First-principles data

When the (010) facet of monoclinic Ag2InSn [P21/m] (d_slab = 4.9 Å) is calculated with GGA-PBEsol, the density of states within about 0.2 eV of the Fermi level is 0.393 states/eV per atom.

When an isolated sheet of monoclinic ZrSnS4 [P2/m] (number of layers: 4) is calculated with rev-vdW-DF2, the calculated band gap is 0.0 eV.